Simulation summary

* Hf4 Ni1 P1 [I422]: DFT (r2SCAN) ΔH$_f$ -0.72 eV per atom
* Ga1 O4 Sb1 [Cmmm]: DFT (r2SCAN) ρ$_{calc}$ 6.56 g/cm³, signed distance to the hull of all other phases (positive above) -99 meV per atom, cohesive energy E$_c$ 4.59 eV per atom [expt.: Ga1 O4 Sb1 (tetragonal, P42/mnm): density 6.57 g/cm³]
* Au1 C3 Nb2 Ta2 [P6$_3$/mmc]: r2SCAN, from the optical spectrum free-carrier plasma energy 3.80 eV
* 6H-Ba$_3$FeRu$_2$O$_9$, double counting: following, bands: pbesol, kelvin: 600, wavelength: 633: PBEsol+DMFT at 600 K with no U on the anions, paramagnetic DMFT energy of the lowest plasmon for the most conductive or the average polarisation 1.41 eV